First-principles data

When ScYC (R3, no. 146) is calculated with DFT-r2SCAN, the formation enthalpy is -0.40 eV per atom.
We ran r2SCAN+rVV10 on Zn₈Cd₇EuTe₈Se₈ (R3m, no. 160) and found that its atomic volume is 28.9 Å^3/atom.
When Sc2HfTiIr4 (Immm) is calculated with DFT-r2SCAN, the atomic volume is 16.4 Å^3/atom.
When Li_Mg in BeMg₃Te₄ (I4̄2m, no. 121) is calculated with r2SCAN, against HSE06's band edges, the dopant acceptor level above the VBM is 0.65 eV and the energy separation between the deepest defect level and the nearest band edge is 0.65 eV.
When Sc₂O₂Te (P2₁/m, no. 11) is calculated with G0W0 from r2SCAN (with r2SCAN's spin-orbit coupling added), the smallest direct bandgap in single-shot GW (G₀W₀) with spin–orbit effects is 3.01 eV and the calculated Eg,dir − Eg (G0W0+SOC) is 0.67 eV.
We ran DFT-HSE06 on Ca₃TeO₆ (R3, no. 146) and found that its calculated lowest direct bandgap is 5.56 eV and its calculated E_gap with SO coupling is 5.26 eV.
We ran DFT-r2SCAN on Al₄CuCo₃(321) (Im3̄m, no. 229) and found that its surface energy γ is 2.22 J/m^2.
When Zn4TiW3O12 (Cm) is calculated with DFT-r2SCAN, the shear elastic modulus is 70 GPa and the modulus of elasticity is 186 GPa.
When wurtzite-derived MoZn₃N₄ is calculated with DFT-r2SCAN, the magnetic moment per atom is 0.00 μB/atom.
When CuKSe (P6₃/mmc, no. 194) is calculated with r2SCAN+rVV10, the calculated density is 4.27 g/cm^3, the energy relative to the most stable decomposition products is 11 meV atom⁻¹ and the cohesion energy is 3.39 eV per atom.
We ran DFT-r2SCAN on ScHfTi2N4 (R3m) and found that its formation enthalpy is -1.99 eV per atom.
When the (-111) surface of CaYSi2Te6 (P-1) is calculated with r2SCAN+rVV10, the surface energy γ is 0.36 J/m^2.
We ran r2SCAN+U on MoAlO₃ (P2₁/m, no. 11) and found that its shear elastic modulus is 62 GPa and its modulus of elasticity is 160 GPa.
We ran DFT-HSE06 on YLaI₂Cl₄ (R32, no. 155) and found that its calculated lowest direct bandgap is 4.58 eV, its calculated density is 2.81 g/cm^3 and its energy relative to the most stable decomposition products is 35 meV atom⁻¹.
We ran HSE06 (on a learned potential's structures, which DFT didn't relax again where its forces were small, with any size correction from that potential's own relaxations, and in HSE06's lattice) on Ti₃Al₃La₅O₁₈ (P1̄, no. 2) and found that its HSE06-calculated migration energy Em of Cu_i along the easiest route is 0.3 eV.
We ran DFT-r2SCAN on Nb₂CsO₄ (Pmmn, no. 59) and found that its magnetic moment per atom is 0.00 μB/atom.
When AlZnLa₃SeS₆ (P2₁, no. 4) is calculated with r2SCAN+rVV10, the atomic volume is 23.4 Å^3/atom.
When Co₂Mg₅O₈ (Immm, no. 71) is calculated with r2SCAN+U, the atomic volume is 9.7 Å^3/atom.
When Ni2NbSn (Fm-3m) is calculated with DFT-r2SCAN, the B0 is 189 GPa.
When Hf₂GaMg₂Lu₃O₁₂ (I4₁/acd, no. 142) is calculated with DFT-HSE06, the calculated VBM–CBM gap is 5.87 eV.
We ran DFT-r2SCAN on Nb₅Ru₃O₁₆ (P4̄2₁m, no. 113) and found that its calculated density is 6.24 g/cm^3, its cohesion energy is 6.36 eV per atom and its DOS at EF is 0.213 per eV per atom.
We ran r2SCAN+rVV10 on Be₂GeSiP₄ (I4̄, no. 82) and found that its atomic volume is 17.0 Å^3/atom.
We ran DFT-r2SCAN on Hᵢ in Mg₃Sc (I4̄3m, no. 217) (remark: in a cell of 16 atoms) and found that its binding energy of a single interstitial H atom is 1.09 eV and its V(host + one H atom) − V(host) is 1.2 Å³.
When SrSn3Sb4 (Pnma) is calculated with r2SCAN+rVV10, the calculated VBM–CBM gap is 0.00 eV.
When Ba2Cu4AlSi (P-3m1) is calculated with DFT-r2SCAN, the weighted surface energy γ̄ (Wulff shape) is 0.87 J/m^2, the percentage of total facet area from the dominant form in the equilibrium morphology is 28 %, the Wulff shape flatness is 1.1, the elongation ratio of the Wulff shape is 1, the equilibrium crystal shape (ECS) sphericity Ψ is 0.96 and the E_f of a 5 nm nanoparticle is -0.106 eV per atom.
We ran PBE0 on Mg₇CuCa₂₄O₃₂ (Fmmm, no. 69) and found that its calculated VBM–CBM gap is 3.85 eV.
When AlCu₁₇P₉ (I4̄m2, no. 119) is calculated with DFT-r2SCAN, the calculated VBM–CBM gap is 0.00 eV.
When Au₅Ni₃Ca₈ (Cmm2, no. 35) is calculated with DFT-r2SCAN, the calculated density is 6.41 g/cm^3, the energy relative to the most stable decomposition products is 64 meV atom⁻¹, the cohesion energy is 3.52 eV per atom and the DOS at EF is 0.39 per eV per atom.
We ran DFT-r2SCAN on Nb₂CuO₆ (Immm, no. 71) and found that its shear elastic modulus is 105 GPa and its modulus of elasticity is 267 GPa.
When Sn₂V₂Ti₇C₈ (R3̄m, no. 166) is calculated with DFT-r2SCAN, the formation enthalpy is -0.77 eV per atom.
When Ta₄Cu₃O₁₂(110) (C2/m, no. 12) is calculated with DFT-r2SCAN, the surface energy γ is 0.71 J/m^2.
We ran DFT-r2SCAN on BeAl2GeN4 (Pc) and found that its calculated lowest direct bandgap is 4.47 eV.